GeSi7C2 [#160], -2% biaxial strain in the (0001) plane
functional: HSE03
N(E) within ~0.2 eV of E_F: 0.083 states/eV per atom
strain energy: 9.490 meV/atom
mean in-plane stress (negative in compression): -4.569 GPa

intermetallic TiRu2RhAl2 [#65]
functional: vdW-DF3-opt2
N(E) within ~0.2 eV of E_F: 0.406 states/eV per atom

Ga3AlN2As2 [#8]
functional: DFT (PBEsol)
N(E) within ~0.2 eV of E_F: 0.079 states/eV per atom

intermetallic CaPtGa6 [#123]
functional: DFT (r2SCAN)
N(E) within ~0.2 eV of E_F: 0.270 states/eV per atom

Ti2Rh4SiGe [#65], +0.75% biaxial strain in the (001) plane
functional: hybrid DFT (HSE06)
N(E) within ~0.2 eV of E_F: 0.111 states/eV per atom
strain energy: 2.504 meV/atom
mean in-plane stress (negative in compression): 3.889 GPa

hafnium titanium germanide (HfTiGe4) [#38], -2.4% biaxial strain in the (001) plane
functional: hybrid DFT (HSE06)
N(E) within ~0.2 eV of E_F: 0.257 states/eV per atom
strain energy: 17.15 meV/atom
mean in-plane stress (negative in compression): -7.112 GPa

ZnSbSe [#31]
functional: DFT (PBEsol)
N(E) within ~0.2 eV of E_F: 0.312 states/eV per atom
polycrystalline shear modulus in the Voigt-Reuss-Hill approximation: 18.08 GPa
Hill Young's modulus E_H: 49.30 GPa
direction-averaged Drude plasma frequency: 4.315 eV
⟨ρλ⟩ (orientational average): 19.66 10⁻¹⁶ Ω m²
ν (Hill average): 0.363

magnesium palladium tin germanide (Mg4Pd2SnGe) [#187]
functional: optB88-vdW
N(E) within ~0.2 eV of E_F: 0.261 states/eV per atom

intermetallic Ti3Sn [#221], -0.8% biaxial strain in the (001) plane
functional: BEEF-vdW
N(E) within ~0.2 eV of E_F: 1.529 states/eV per atom
average Fermi velocity: 1.910 10⁵ m/s
strain energy: 0.433 meV/atom
mean in-plane stress (negative in compression): -0.356 GPa

intermetallic ZrCuAg2 [#119], on the lattice of ZrAuAg2
functional: DFT (LDA)
N(E) within ~0.2 eV of E_F: 0.735 states/eV per atom
average Fermi velocity: 3.821 10⁵ m/s

indium selenide (In2Se) [#164], -1.5% biaxial strain in the (11-20) plane
functional: DFT (r2SCAN)
N(E) within ~0.2 eV of E_F: 0.291 states/eV per atom
average Fermi velocity: 8.457 10⁵ m/s
strain energy: 2.566 meV/atom
mean in-plane stress (negative in compression): -1.033 GPa

monteponite (CdO)
functional: MS-B86bl
N(E) within ~0.2 eV of E_F: 0.236 states/eV per atom
average Fermi velocity: 2.200 10⁵ m/s